trigonal BaCuSO6 [P312] by DFT (PBEsol) => density of states within about 0.2 eV of the Fermi level 0.521 states/eV per atom, spin polarisation near the Fermi level 67.46 %, largest spin moment on one atom 0.342 μB